Calculated properties

[r2SCAN] SrHfO3 in R-3c, Nb_Hf, 1 out of 6: lattice constant a = 5.805 Å, lattice constant c = 13.99 Å, mean distance from the doped site to its 6 nearest neighbours = 2.049 Å, change in volume per atom = -0.667 %
[HSE06] Y2Pd6In in P-3m1: density of states within about 0.4 eV of the Fermi level = 0.289 states/eV per atom